{"compound": "isolated neutral In–Pb atom pair", "system": "lowest electronic state found, relative to the separate atoms", "method": "scalar-relativistic Hartree-Fock", "remark": "not checked against measurements; lacks spin-orbit coupling, which matters here", "E_int at R = 1.2 Å [eV]": 150.2, "E_int at R = 1.3 Å [eV]": 97.90, "E_int at R = 1.4 Å [eV]": 64.23, "E_int at R = 1.5 Å [eV]": 42.53, "E_int at R = 1.6 Å [eV]": 28.39, "E_int at R = 1.8 Å [eV]": 12.85}